compound	symmetry	method	computed energy gap [eV]
NaGdO2	I41/amd	HSE06	5.4
HfGaOSe2	R3m	HSE06	2.1
rhodium tin chloride RhSnCl5	P21/c	HSEsol	3.3
magnesium beryllium scandium oxide MgBeSc2O5	Pbam	HSE06	5.9
gallium tantalum fluoride GaTaF6	Ia-3	HSE06	5.3
RuSb32O47	P1	r2SCANh	2.4
Hf8Ga3Ge11BiTe	Amm2	r²SCAN	0.0
MgSc8In22TcS48	R3	r²SCAN	1.4